DFT results

Formula & Space group & Case & Theory & Remark & Result \\
\hline
monoclinic hafnia & P2$_{1}$/c & As replacing O, O site with 4 Hf ligands, mean bond length 2.20 Å, net spin moment 0 μB when the charge is +3 and 1 μB when it is +2, metastable geometry at charge +2 & r2SCAN & it has rearranged away from the named sites; one charge is never the lowest (negative U); the host also self-traps holes; such barriers missed their lab check, and real ones can be far lower & hole capture barrier E$_{b}$ (classical, CCD, initial charge state q = +2) 0.25 eV \\
wurtzite gallium(III) nitride & - & N vacancy complexed with Sc replacing Ga, total magnetic moment 1 μB for q = 0 and 2 μB for q = -1 & r2SCAN & the spin is unsure; one charge would lose its carrier to a band; from an extrapolated curve; such barriers missed their lab check, and real ones can be far lower & hole capture barrier E$_{b}$ (classical, CCD, initial charge state q = -1) 1.81 eV \\